Computed values

Task: estimate the r²SCAN result for AlFe₃Mn₄ in Immm, orthorhombic.
Answer: C11 125 GPa, C12 85.4 GPa, C13 107 GPa, C22 208 GPa, C23 41.5 GPa and C33 222 GPa